Compound	Symmetry	Case	Theory	Energy of formation [eV]
rhombohedral ordered Ba0.5Sr0.5Zn	#160	neutral vacant zinc site (site 1 of 2), 28-atom cell, from the pure elements	MACE-MPA-0 (machine-learned potential)	0.81